Computed values

According to HSE06 ΔSCF on r2SCAN+rVV10 geometries, a surface Al atom (bonded to 5 O, and to O of the adsorbate; 1.8 Å below the adsorbate-free surface's top heavy atom) beside intact adsorbed Ti(OMe)4 on amorphous Al2O3 bearing 7.2 OH groups per square nanometer (coverage 0.90 per nm²) (remark: its lab check passed, but had no case like this; one small patch, and a learned potential made the glass; the surface is metastable, as it has a lower form; its calibration, in a metal, may not carry over) has an Al 2p3/2 core-level binding energy (CLBE, from the surface's pre-adsorption vacuum level, aligned to one measured peak) of 79.96 eV.

At the PBEsol ΔSCF on r2SCAN+rVV10 geometries level, a surface Al atom (bonded to 6 Ru and 2 Al, and to F of the adsorbate; 0.1 Å above the adsorbate-free surface's top heavy atom; one of 2 alike) beside reacted XeF2 (split into Xe (on Ru), F (on Al) and F (on Al and Ru)) on bare RuAl(110) (coverage 1.00 per nm²) (remark: its lab check passed, but had no case like this; its calibration, in a metal, may not carry over; other products may be lower) shows an Al 2p3/2 binding energy (referenced to the Fermi level, calibrated to one measured line) of 72.29 eV.

At the RPBE ΔSCF on r2SCAN+rVV10 geometries level, a surface Al atom (bonded to 6 Ni and 2 Al, and to 2 O of the adsorbate; 0.3 Å above the adsorbate-free surface's top heavy atom) beside reacted O3 (split into 3 × O (on Al and Ni)) on bare, unpassivated (110) NiAl (coverage 1.08 per nm²) (remark: its lab check passed, but had no case like this; its calibration, in a metal, may not carry over; other products may be lower) shows an Al 2p3/2 binding energy (referenced to the Fermi level, calibrated to one measured line) of 73.08 eV.

According to HSE06 ΔSCF on r2SCAN+rVV10 geometries, a surface Al atom (bonded to 3 N, and to O of the adsorbate; level with the adsorbate-free surface's top heavy atom; one of 2 alike) beside reacted HCOOH (split into CHO2 (on Al) and H (on N)) on bare, unpassivated (10-10) AlN (coverage 1.08 per nm²) (remark: its lab check passed, but had no case like this; its calibration, in a metal, may not carry over; other products may be lower) has an Al 2p3/2 core-level binding energy (CLBE, from the surface's pre-adsorption vacuum level, aligned to one measured peak) of 77.85 eV.